At the PET-MAD, by classical dynamics level, zeta-Ti$_4$N$_3$ (element: N, temperature: 1200, vacancies: 2) (remark: an upper limit) shows a log10 N self-diffusivity (or upper limit) in MD simulations with a universal machine-learned force field at T = 1200 K and 2% N-site vacancy concentration of -8.08 cm²/s.